Simulation summary

MgHg3CdSe5 (space group Imm2, #44)
functional: MACE-MPA-0 (machine-learned potential)
cell volume per atom: 30.1 A^3/atom

W5NbTa2 (space group Cmmm, #65)
functional: r²SCAN
cell volume per atom: 16.5 A^3/atom

Mo4ZrHfO16 (space group C2, #5), at 5 GPa
functional: PBEsol
cell volume per atom: 12.2 A^3/atom

Mn3N2 (space group I4/mmm, #139), uniaxially strained by +3% along [001]
functional: PBEsol
remark: not the ground state
cell volume per atom: 9.4 A^3/atom

Zn3Se2Te (space group I-4m2)
functional: HSE06
cell volume per atom: 25.0 A^3/atom

Sr2MgCd3Sb2Bi2 (space group Cm, #8)
functional: HSE06
cell volume per atom: 31.5 A^3/atom

C2H9N4O4Sb (space group Cc, #9)
functional: r2SCAN+D3(BJ)
cell volume per atom: 9.5 A^3/atom

PdTeI2 (space group P21/m)
functional: r2SCAN+D3(BJ)
remark: doubtful: this method may have relaxed the cell to another structure than the given one
cell volume per atom: 30.8 A^3/atom

FeMn5Pd6 (space group C2/m, #12)
functional: HSE06
remark: not the ground state
cell volume per atom: 15.6 A^3/atom

Al3In2NSb4 (space group R3m, #160)
functional: SOGGA
cell volume per atom: 26.9 A^3/atom

La4FeCuCo2Ge8 (space group Cm), at 2.5 GPa
functional: r²SCAN
cell volume per atom: 19.0 A^3/atom

Pd2V5 (space group I4/mmm, #139)
functional: PBEsol
cell volume per atom: 13.4 A^3/atom